Calculated properties

DFT (r2SCAN) run on La2YSnO (space group P4/mmm) finished: Drude plasma energy ħΩ_p = 3.92 eV, rms Fermi velocity ⟨v_F²⟩^(1/2) = 4.45 ×10⁵ m/s, product of resistivity and mean free path = 14.9 ×10⁻¹⁶ Ω m², lowest plasma frequency ωp = 3.76 eV, largest principal plasma frequency = 4.21 eV, electrical resistivity times electron mean free path (ρ·λ) for transport along the best axis = 12.7 ×10⁻¹⁶ Ω m²
DFT (r2SCAN) run on rhombohedral Sc₂GeTe (space group No. 166) finished: incompressibility = 72 GPa
r2SCAN+rVV10 run on trigonal Co₂PtTe₆ (cobalt platinum telluride) (space group No. 162) finished: Re(ε) at 633 nm = 2.6, imaginary part of the dielectric constant at a wavelength of 633 nm = 20
r2SCAN+rVV10 run on triclinic CsPaCl₁₄ (cesium protactinium chloride) (space group No. 1) finished: mean atoms-in-molecules (AIM) basin volume for Cs = 40.3 Å3, mean atoms-in-molecules (AIM) basin volume for Pa = 17.6 Å3, mean atoms-in-molecules (AIM) basin volume for Cl = 29.6 Å3